Relaxed structures from a DFT study of V at the Σ3 (112)[1-10] symmetric tilt grain boundary in fcc Cu

They can include metastable forms and reference structures, such as a clean host or a free molecule. Learned potentials proposed many of the starting structures, and made any amorphous part.

A periodic cell (Cu231V, net moment 2.8 μB), relaxed in r2SCAN with the first 20 atoms held:
232
Lattice="5.0567 6.1932 0 -5.0567 6.1932 0 0 0 42.5377" pbc="T T T"
Cu 0 0.061 0.922
Cu -1.264 4.151 0.874
Cu 1.264 4.15 0.874
Cu -2.528 6.254 0.922
Cu 0 6.254 0.922
Cu 2.528 6.254 0.922
Cu -1.264 10.344 0.874
Cu 1.264 10.344 0.874
Cu -2.529 3.63 40.982
Cu 0 3.63 40.982
Cu 2.529 3.63 40.982
Cu 0 9.823 40.982
Cu -3.793 5.758 41.424
Cu -1.264 5.758 41.424
Cu 1.264 5.758 41.424
Cu 3.793 5.758 41.424
Cu -1.264 1.926 42.401
Cu 1.264 1.926 42.401
Cu -1.264 8.119 42.401
Cu 1.264 8.119 42.401
Cu 0.002 2.329 2.025
Cu -2.527 8.522 2.024
Cu 0.001 8.523 2.025
Cu 2.53 8.522 2.024
Cu -3.791 6.581 2.958
Cu -1.262 6.581 2.959
Cu 1.266 6.581 2.958
Cu 3.794 6.581 2.958
Cu -2.525 4.495 3.235
Cu 0.003 4.496 3.237
Cu 2.532 4.496 3.236
Cu 0.003 10.689 3.237
Cu -1.262 2.535 4.21
Cu 1.268 2.535 4.21
Cu -1.262 8.728 4.21
Cu 1.267 8.728 4.21
Cu 0.001 0.486 5.031
Cu -2.527 6.679 5.032
Cu 0.002 6.679 5.031
Cu 2.53 6.679 5.031
Cu -1.264 4.615 5.555
Cu 1.266 4.615 5.555
Cu -1.263 10.808 5.555
Cu 1.266 10.808 5.555
Cu 0.001 2.581 6.396
Cu -2.527 8.774 6.398
Cu 0.001 8.774 6.396
Cu 2.529 8.774 6.397
Cu -3.793 6.704 7.158
Cu -1.264 6.704 7.158
Cu 1.264 6.704 7.158
Cu 3.792 6.704 7.158
Cu -2.53 4.643 7.802
Cu -0.002 4.644 7.8
Cu 2.527 4.644 7.802
Cu -0.001 10.837 7.8
Cu -1.265 2.59 8.582
Cu 1.262 2.591 8.583
Cu -1.266 8.784 8.583
Cu 1.262 8.784 8.582
Cu -0.003 0.523 9.321
Cu -2.531 6.716 9.319
Cu -0.003 6.717 9.321
Cu 2.526 6.717 9.322
Cu -3.797 4.657 10.014
Cu -1.267 4.657 10.014
Cu 1.26 4.657 10.012
Cu 3.789 4.657 10.012
Cu -0.004 2.598 10.771
Cu -2.532 8.79 10.77
Cu -0.004 8.792 10.771
Cu 2.525 8.791 10.766
Cu -3.797 6.729 11.499
Cu -1.269 6.729 11.498
Cu 1.26 6.729 11.5
Cu 3.787 6.728 11.5
Cu -2.534 4.667 12.206
Cu -0.004 4.667 12.21
Cu 2.523 4.665 12.207
Cu -0.007 10.86 12.21
Cu -1.274 2.606 12.96
Cu 1.258 2.606 12.963
Cu -1.27 8.799 12.963
Cu 1.261 8.799 12.96
Cu -0.009 0.545 13.683
Cu -2.535 6.737 13.68
Cu -0.005 6.738 13.683
Cu 2.521 6.734 13.685
Cu -3.799 4.674 14.391
Cu -1.273 4.674 14.391
Cu 1.258 4.673 14.4
Cu 3.783 4.673 14.401
Cu -0.014 2.615 15.16
Cu -2.536 8.806 15.162
Cu -0.003 8.808 15.16
Cu 2.52 8.799 15.164
Cu -1.274 6.75 15.86
Cu 1.253 6.749 15.87
Cu 3.786 6.75 15.87
Cu -3.801 6.75 15.86
Cu -2.538 4.671 16.562
Cu -0.016 4.686 16.571
Cu 2.519 4.684 16.582
Cu -0.003 10.879 16.571
Cu -1.277 2.618 17.392
Cu 1.251 2.629 17.375
Cu -1.272 8.822 17.374
Cu 1.257 8.811 17.392
Cu -0.001 0.586 18.036
Cu -2.539 6.741 18.027
Cu -0.02 6.779 18.036
Cu 2.518 6.764 18.038
Cu -3.797 4.665 18.735
Cu -1.28 4.665 18.735
Cu 1.236 4.695 18.736
Cu 3.8 4.695 18.737
Cu -0.035 2.657 19.716
V -2.538 8.804 19.724
Cu 0.016 8.85 19.714
Cu 2.519 8.843 19.707
Cu -3.834 6.663 20.166
Cu -1.244 6.664 20.166
Cu 1.259 6.722 20.168
Cu 3.776 6.721 20.168
Cu -1.281 4.348 21.145
Cu 1.234 4.387 21.142
Cu 1.259 10.54 21.146
Cu -1.255 10.58 21.142
Cu -1.284 2.127 22.147
Cu 1.242 2.139 22.123
Cu -1.269 8.332 22.126
Cu 1.256 8.32 22.148
Cu -0.008 0.038 22.227
Cu -2.541 6.231 22.207
Cu -0.016 6.23 22.226
Cu 2.516 6.224 22.215
Cu -0.019 3.946 23.305
Cu 2.515 3.944 23.288
Cu -2.542 3.951 23.306
Cu -0.008 10.14 23.306
Cu -1.28 5.883 24.25
Cu 1.25 5.879 24.247
Cu 3.779 5.88 24.247
Cu -3.804 5.883 24.25
Cu -0.015 1.777 24.509
Cu -2.543 7.969 24.501
Cu -0.015 7.97 24.51
Cu 2.513 7.97 24.511
Cu -1.278 3.732 25.493
Cu 1.252 3.731 25.485
Cu -1.282 9.925 25.485
Cu 1.249 9.925 25.493
Cu -2.542 5.777 26.32
Cu -0.013 5.779 26.319
Cu 2.514 5.783 26.316
Cu -0.015 11.972 26.319
Cu -1.277 1.652 26.834
Cu 1.251 1.652 26.831
Cu -1.278 7.845 26.832
Cu 1.251 7.845 26.834
Cu -2.541 3.683 27.68
Cu -0.011 3.684 27.676
Cu 2.515 3.686 27.675
Cu -0.015 9.877 27.676
Cu -3.804 5.757 28.442
Cu -1.276 5.757 28.442
Cu 1.253 5.757 28.441
Cu 3.78 5.757 28.441
Cu -0.01 1.625 29.081
Cu -2.538 7.82 29.081
Cu -0.01 7.818 29.082
Cu 2.518 7.818 29.083
Cu -1.273 3.68 29.864
Cu 1.254 3.68 29.864
Cu -1.274 9.873 29.864
Cu 1.254 9.873 29.864
Cu -2.537 5.749 30.605
Cu -0.008 5.749 30.602
Cu 2.519 5.747 30.604
Cu -0.01 11.942 30.602
Cu -1.272 1.617 31.295
Cu 1.256 1.617 31.294
Cu -1.271 7.81 31.294
Cu 1.257 7.811 31.295
Cu -2.536 3.678 32.051
Cu -0.007 3.678 32.052
Cu 2.521 3.677 32.052
Cu -0.008 9.871 32.052
Cu -3.8 5.742 32.781
Cu -1.27 5.742 32.782
Cu 1.258 5.742 32.782
Cu 3.786 5.742 32.782
Cu -0.005 1.613 33.49
Cu -2.534 7.806 33.489
Cu -0.005 7.807 33.49
Cu 2.523 7.806 33.49
Cu -1.269 3.675 34.246
Cu 1.259 3.675 34.246
Cu -1.27 9.868 34.246
Cu 1.259 9.868 34.246
Cu -2.533 5.737 34.963
Cu -0.004 5.738 34.964
Cu 2.524 5.738 34.964
Cu -0.004 11.931 34.964
Cu -1.268 1.61 35.676
Cu 1.261 1.611 35.676
Cu -1.268 7.804 35.676
Cu 1.261 7.804 35.676
Cu -2.531 3.672 36.452
Cu -0.003 3.672 36.451
Cu 2.525 3.673 36.452
Cu -0.003 9.866 36.451
Cu -3.794 5.731 37.142
Cu -1.267 5.731 37.142
Cu 1.262 5.731 37.143
Cu 3.79 5.731 37.143
Cu -0.001 1.609 37.851
Cu -2.529 7.802 37.851
Cu -0.001 7.802 37.851
Cu 2.527 7.802 37.851
Cu -1.265 3.668 38.678
Cu 1.264 3.668 38.678
Cu -1.265 9.862 38.678
Cu 1.264 9.862 38.678
Cu -2.529 5.72 39.306
Cu 0 5.721 39.305
Cu 2.528 5.72 39.306
Cu 0 11.914 39.305
Cu -1.263 1.607 40.012
Cu 1.265 1.607 40.012
Cu -1.263 7.8 40.012
Cu 1.265 7.8 40.012

A periodic cell (Cu231V, net moment 2.9 μB), relaxed in r2SCAN with the first 20 atoms held:
232
Lattice="5.0567 6.1932 0 -5.0567 6.1932 0 0 0 42.5377" pbc="T T T"
Cu 0 0.061 0.922
Cu -1.264 4.151 0.874
Cu 1.264 4.15 0.874
Cu -2.528 6.254 0.922
Cu 0 6.254 0.922
Cu 2.528 6.254 0.922
Cu -1.264 10.344 0.874
Cu 1.264 10.344 0.874
Cu -2.529 3.63 40.982
Cu 0 3.63 40.982
Cu 2.529 3.63 40.982
Cu 0 9.823 40.982
Cu -3.793 5.758 41.424
Cu -1.264 5.758 41.424
Cu 1.264 5.758 41.424
Cu 3.793 5.758 41.424
Cu -1.264 1.926 42.401
Cu 1.264 1.926 42.401
Cu -1.264 8.119 42.401
Cu 1.264 8.119 42.401
Cu 0.001 2.328 2.025
Cu -2.527 8.522 2.025
Cu 0.002 8.522 2.024
Cu 2.53 8.521 2.024
Cu -3.791 6.579 2.957
Cu -1.263 6.579 2.958
Cu 1.266 6.578 2.957
Cu 3.795 6.578 2.957
Cu -2.525 4.493 3.238
Cu 0.003 4.493 3.239
Cu 2.532 4.493 3.239
Cu 0.003 10.687 3.238
Cu -1.262 2.53 4.21
Cu 1.267 2.531 4.21
Cu -1.261 8.724 4.21
Cu 1.267 8.724 4.21
Cu 0.002 0.48 5.03
Cu -2.527 6.673 5.03
Cu 0.002 6.673 5.03
Cu 2.53 6.673 5.03
Cu -1.263 4.609 5.557
Cu 1.265 4.609 5.557
Cu -1.263 10.802 5.557
Cu 1.265 10.802 5.557
Cu 0.001 2.574 6.397
Cu -2.527 8.767 6.397
Cu 0.001 8.767 6.397
Cu 2.529 8.767 6.397
Cu -3.793 6.696 7.158
Cu -1.265 6.695 7.158
Cu 1.264 6.695 7.157
Cu 3.792 6.696 7.157
Cu -2.53 4.635 7.801
Cu -0.002 4.635 7.803
Cu 2.526 4.635 7.802
Cu -0.002 10.828 7.803
Cu -1.266 2.581 8.583
Cu 1.262 2.581 8.583
Cu -1.266 8.774 8.583
Cu 1.262 8.774 8.583
Cu -0.003 0.513 9.32
Cu -2.531 6.707 9.321
Cu -0.003 6.706 9.32
Cu 2.525 6.707 9.32
Cu -1.269 4.646 10.013
Cu 1.26 4.646 10.013
Cu 3.788 4.646 10.013
Cu 1.26 10.839 10.013
Cu -0.004 2.586 10.77
Cu -2.533 8.78 10.77
Cu -0.004 8.779 10.77
Cu 2.524 8.779 10.771
Cu -3.798 6.716 11.499
Cu -1.269 6.716 11.499
Cu 1.259 6.716 11.499
Cu 3.787 6.716 11.499
Cu -2.535 4.652 12.209
Cu -0.006 4.652 12.206
Cu 2.522 4.653 12.208
Cu -0.006 10.845 12.206
Cu -1.271 2.591 12.964
Cu 1.258 2.591 12.964
Cu -1.271 8.785 12.964
Cu 1.258 8.784 12.964
Cu -0.008 0.529 13.681
Cu -2.536 6.722 13.68
Cu -0.007 6.722 13.681
Cu 2.521 6.723 13.682
Cu -3.802 4.657 14.393
Cu -1.272 4.657 14.393
Cu 1.255 4.657 14.392
Cu 3.785 4.658 14.392
Cu -0.009 2.595 15.168
Cu -2.537 8.789 15.168
Cu -0.008 8.788 15.169
Cu 2.519 8.79 15.17
Cu -3.802 6.732 15.859
Cu -1.274 6.732 15.859
Cu 1.255 6.732 15.862
Cu 3.783 6.732 15.862
Cu -2.539 4.662 16.568
Cu -0.012 4.66 16.568
Cu 2.518 4.662 16.565
Cu -0.009 10.854 16.568
Cu -1.276 2.602 17.397
Cu 1.253 2.603 17.392
Cu -1.275 8.796 17.392
Cu 1.254 8.795 17.397
Cu -0.009 0.549 18.022
Cu -2.54 6.747 18.021
Cu -0.014 6.743 18.022
Cu 2.517 6.746 18.027
Cu -3.803 4.663 18.733
Cu -1.278 4.663 18.733
Cu 1.252 4.668 18.724
Cu 3.781 4.668 18.724
Cu -0.01 2.641 19.693
Cu -2.541 8.842 19.691
Cu -0.015 8.834 19.694
Cu 2.516 8.838 19.705
Cu -3.799 6.695 20.142
Cu -1.282 6.696 20.142
Cu 1.247 6.712 20.144
Cu 3.786 6.712 20.144
Cu -1.274 4.345 21.128
Cu 1.246 4.369 21.108
Cu 1.249 10.538 21.127
Cu -1.271 10.56 21.109
Cu -1.277 2.118 22.117
Cu 1.251 2.128 22.058
Cu -1.28 8.319 22.062
Cu 1.248 8.311 22.116
Cu -0.008 0.018 22.196
Cu -2.542 6.204 22.204
Cu -0.018 6.211 22.196
Cu 2.515 6.226 22.18
Cu -2.543 3.911 23.287
Cu 0.009 3.89 23.287
Cu 2.514 3.96 23.252
Cu -0.039 10.084 23.287
Cu -3.834 5.806 24.221
Cu -1.252 5.807 24.22
Cu 1.257 5.862 24.221
Cu 3.77 5.862 24.221
Cu -0.045 1.745 24.532
V -2.545 7.94 24.467
Cu 0.014 7.938 24.53
Cu 2.512 7.952 24.508
Cu -1.283 3.718 25.495
Cu 1.237 3.753 25.492
Cu -1.267 9.947 25.492
Cu 1.253 9.911 25.495
Cu -2.543 5.796 26.297
Cu -0.022 5.812 26.305
Cu 2.513 5.802 26.302
Cu -0.008 12.006 26.304
Cu -1.285 1.667 26.857
Cu 1.245 1.679 26.858
Cu -1.273 7.872 26.858
Cu 1.256 7.86 26.857
Cu -2.542 3.708 27.686
Cu -0.019 3.714 27.68
Cu 2.515 3.713 27.673
Cu -0.009 9.907 27.681
Cu -3.804 5.783 28.438
Cu -1.279 5.782 28.438
Cu 1.248 5.78 28.434
Cu 3.782 5.78 28.434
Cu -0.015 1.65 29.097
Cu -2.54 7.841 29.091
Cu -0.007 7.843 29.097
Cu 2.517 7.837 29.097
Cu -1.275 3.704 29.868
Cu 1.255 3.702 29.863
Cu -1.277 9.895 29.863
Cu 1.253 9.897 29.868
Cu -2.538 5.769 30.604
Cu -0.009 5.769 30.603
Cu 2.518 5.767 30.601
Cu -0.011 11.963 30.603
Cu -1.275 1.637 31.304
Cu 1.256 1.637 31.299
Cu -1.273 7.83 31.3
Cu 1.257 7.83 31.304
Cu -2.537 3.696 32.054
Cu -0.007 3.696 32.053
Cu 2.52 3.696 32.056
Cu -0.01 9.89 32.053
Cu -3.8 5.758 32.784
Cu -1.272 5.758 32.784
Cu 1.257 5.758 32.782
Cu 3.785 5.758 32.782
Cu -0.006 1.629 33.492
Cu -2.535 7.821 33.493
Cu -0.007 7.822 33.492
Cu 2.522 7.821 33.496
Cu -1.27 3.688 34.247
Cu 1.258 3.689 34.249
Cu -1.27 9.882 34.249
Cu 1.258 9.881 34.247
Cu -2.533 5.749 34.967
Cu 2.523 5.75 34.965
Cu -0.005 5.75 34.965
Cu -0.005 11.943 34.964
Cu -1.267 1.621 35.678
Cu 1.26 1.621 35.677
Cu -1.268 7.815 35.678
Cu 1.259 7.815 35.678
Cu -2.532 3.681 36.453
Cu -0.004 3.682 36.454
Cu 2.525 3.682 36.453
Cu -0.003 9.876 36.454
Cu -3.796 5.739 37.144
Cu -1.266 5.739 37.144
Cu 1.262 5.739 37.143
Cu 3.79 5.739 37.143
Cu -0.001 1.616 37.852
Cu -2.53 7.808 37.851
Cu -0.002 7.809 37.852
Cu 2.527 7.809 37.851
Cu -1.266 3.673 38.68
Cu 1.263 3.673 38.679
Cu -1.265 9.866 38.679
Cu 1.264 9.866 38.68
Cu -2.529 5.724 39.305
Cu 0 5.724 39.306
Cu 2.528 5.724 39.306
Cu -0.001 11.917 39.306
Cu -1.264 1.608 40.012
Cu 1.265 1.608 40.012
Cu -1.264 7.802 40.012
Cu 1.265 7.802 40.012

A periodic cell (Cu231V, net moment 2.9 μB), relaxed in r2SCAN with the first 20 atoms held:
232
Lattice="5.0567 6.1932 0 -5.0567 6.1932 0 0 0 42.5377" pbc="T T T"
Cu 0 0.061 0.922
Cu -1.264 4.151 0.874
Cu 1.264 4.15 0.874
Cu -2.528 6.254 0.922
Cu 0 6.254 0.922
Cu 2.528 6.254 0.922
Cu -1.264 10.344 0.874
Cu 1.264 10.344 0.874
Cu -2.529 3.63 40.982
Cu 0 3.63 40.982
Cu 2.529 3.63 40.982
Cu 0 9.823 40.982
Cu -3.793 5.758 41.424
Cu -1.264 5.758 41.424
Cu 1.264 5.758 41.424
Cu 3.793 5.758 41.424
Cu -1.264 1.926 42.401
Cu 1.264 1.926 42.401
Cu -1.264 8.119 42.401
Cu 1.264 8.119 42.401
Cu 0.001 2.321 2.024
Cu -2.527 8.515 2.024
Cu 0.001 8.515 2.024
Cu 2.53 8.515 2.024
Cu -3.791 6.562 2.953
Cu -1.263 6.562 2.953
Cu 1.265 6.562 2.953
Cu 3.794 6.562 2.952
Cu -2.526 4.476 3.247
Cu 0.003 4.476 3.248
Cu 2.531 4.476 3.248
Cu 0.003 10.669 3.248
Cu -1.262 2.502 4.21
Cu 1.266 2.502 4.21
Cu -1.262 8.695 4.21
Cu 1.266 8.695 4.21
Cu 0.001 0.441 5.025
Cu -2.527 6.634 5.025
Cu 0.001 6.634 5.026
Cu 2.53 6.634 5.025
Cu -1.264 4.569 5.563
Cu 1.264 4.569 5.564
Cu -1.264 10.762 5.563
Cu 1.265 10.762 5.564
Cu 0 2.527 6.396
Cu -2.528 8.72 6.396
Cu 0 8.72 6.396
Cu 2.529 8.72 6.396
Cu -3.794 6.644 7.153
Cu -1.266 6.645 7.154
Cu 1.263 6.644 7.153
Cu 3.791 6.644 7.154
Cu -2.531 4.581 7.804
Cu -0.004 4.581 7.804
Cu 2.526 4.581 7.804
Cu -0.003 10.774 7.804
Cu -1.267 2.522 8.581
Cu 1.261 2.522 8.58
Cu -1.267 8.716 8.58
Cu 1.261 8.715 8.58
Cu -0.004 0.451 9.317
Cu -2.533 6.645 9.316
Cu -0.004 6.645 9.316
Cu 2.524 6.644 9.317
Cu -1.269 4.58 10.014
Cu 1.259 4.58 10.011
Cu -1.269 10.774 10.012
Cu 1.259 10.774 10.011
Cu -0.005 2.517 10.766
Cu -2.534 8.71 10.767
Cu -0.005 8.71 10.767
Cu 2.523 8.71 10.766
Cu -3.799 6.643 11.494
Cu -1.27 6.643 11.493
Cu 1.258 6.643 11.494
Cu 3.786 6.644 11.495
Cu -2.537 4.576 12.206
Cu -0.007 4.576 12.206
Cu 2.521 4.577 12.205
Cu -0.007 10.77 12.205
Cu -1.272 2.512 12.957
Cu 1.256 2.511 12.958
Cu -1.272 8.704 12.958
Cu 1.257 8.704 12.958
Cu -0.009 0.446 13.675
Cu -2.537 6.639 13.674
Cu -0.009 6.639 13.674
Cu 2.52 6.639 13.675
Cu -1.274 4.572 14.391
Cu 1.255 4.571 14.392
Cu -1.274 10.763 14.391
Cu 1.254 10.764 14.392
Cu -0.011 2.506 15.159
Cu -2.54 8.7 15.158
Cu -0.009 8.7 15.158
Cu 2.519 8.699 15.159
Cu -1.275 6.639 15.849
Cu -3.804 6.639 15.851
Cu 1.254 6.64 15.851
Cu 3.782 6.632 15.855
Cu -2.541 4.565 16.569
Cu -0.011 4.565 16.569
Cu 2.513 4.565 16.571
Cu -0.008 10.758 16.571
Cu -1.277 2.49 17.368
Cu 1.253 2.506 17.381
Cu -1.277 8.695 17.367
Cu 1.25 8.699 17.382
Cu -0.008 0.447 18.021
Cu -2.542 6.634 18.01
Cu -0.013 6.634 18.01
Cu 2.51 6.639 18.021
Cu -1.278 4.531 18.722
Cu -1.278 10.759 18.718
Cu 1.25 4.564 18.757
Cu 1.251 10.757 18.758
Cu -0.009 2.526 19.652
Cu -2.524 8.705 19.652
Cu -0.032 8.704 19.654
Cu 2.51 8.719 19.652
Cu -1.278 6.541 20.111
Cu -3.8 6.627 20.147
Cu 1.244 6.627 20.147
Cu 3.779 6.633 20.131
Cu -1.278 4.123 21.124
Cu -1.278 10.415 21.086
Cu 1.276 4.084 21.15
Cu 1.225 10.277 21.151
Cu -2.562 5.985 22.104
Cu 0.004 5.986 22.104
Cu 2.517 6.038 22.117
Cu -0.018 12.231 22.116
V -1.281 8.163 22.182
Cu -1.279 1.95 22.283
Cu 1.216 1.923 22.364
Cu 1.282 8.116 22.362
Cu -2.535 3.867 23.34
Cu -0.023 3.868 23.34
Cu 2.503 3.902 23.339
Cu -0.004 10.095 23.339
Cu -3.798 5.934 24.18
Cu -1.279 5.926 24.167
Cu 1.24 5.934 24.181
Cu 3.778 5.923 24.18
Cu -0.023 1.792 24.675
Cu -2.543 7.999 24.66
Cu -0.014 7.999 24.661
Cu 2.522 7.985 24.675
Cu -1.278 3.82 25.529
Cu 1.245 3.821 25.524
Cu -1.278 10.014 25.518
Cu 1.255 10.015 25.524
Cu -2.539 5.886 26.291
Cu -0.016 5.885 26.291
Cu 2.511 5.883 26.289
Cu -0.01 12.076 26.289
Cu -1.276 1.745 26.924
Cu 1.251 1.75 26.92
Cu -1.276 7.941 26.913
Cu 1.254 7.943 26.92
Cu -2.541 3.795 27.707
Cu -0.011 3.795 27.707
Cu 2.519 3.793 27.702
Cu -0.014 9.987 27.702
Cu -3.804 5.858 28.444
Cu -1.275 5.858 28.445
Cu 1.254 5.858 28.444
Cu 3.782 5.857 28.442
Cu -0.01 1.721 29.134
Cu -2.537 7.915 29.129
Cu -0.01 7.915 29.13
Cu 2.52 7.915 29.134
Cu -1.273 3.775 29.887
Cu 1.256 3.775 29.885
Cu -1.274 9.968 29.888
Cu 1.254 9.969 29.885
Cu -2.536 5.834 30.617
Cu -0.009 5.834 30.617
Cu 2.52 5.834 30.616
Cu -0.009 12.027 30.616
Cu -1.272 1.698 31.328
Cu 1.258 1.699 31.324
Cu -1.271 7.891 31.325
Cu 1.256 7.892 31.324
Cu -2.535 3.753 32.07
Cu -0.007 3.753 32.07
Cu 2.521 3.754 32.072
Cu -0.007 9.947 32.072
Cu -3.799 5.811 32.795
Cu -1.27 5.81 32.798
Cu 1.258 5.811 32.796
Cu 3.786 5.811 32.796
Cu -0.005 1.677 33.51
Cu -2.534 7.87 33.51
Cu -0.005 7.87 33.51
Cu 2.522 7.87 33.51
Cu -1.269 3.732 34.261
Cu 1.259 3.733 34.262
Cu -1.269 9.926 34.261
Cu 1.26 9.927 34.262
Cu -2.533 5.79 34.976
Cu -0.003 5.79 34.976
Cu 2.525 5.789 34.976
Cu -0.004 11.983 34.976
Cu -1.267 1.657 35.688
Cu 1.261 1.657 35.689
Cu -1.267 7.85 35.688
Cu 1.261 7.85 35.689
Cu -2.531 3.712 36.464
Cu -0.003 3.712 36.464
Cu 2.526 3.712 36.463
Cu -0.003 9.905 36.463
Cu -1.266 5.765 37.149
Cu -3.795 5.765 37.151
Cu 1.263 5.765 37.151
Cu 3.791 5.765 37.151
Cu -0.001 1.637 37.858
Cu -2.529 7.83 37.858
Cu -0.001 7.831 37.858
Cu 2.527 7.831 37.858
Cu -1.265 3.689 38.687
Cu 1.264 3.689 38.686
Cu -1.265 9.882 38.686
Cu 1.264 9.882 38.686
Cu -2.528 5.737 39.307
Cu 0 5.737 39.307
Cu 2.528 5.737 39.308
Cu 0 11.93 39.308
Cu -1.263 1.615 40.014
Cu 1.265 1.615 40.014
Cu -1.263 7.808 40.014
Cu 1.265 7.808 40.014
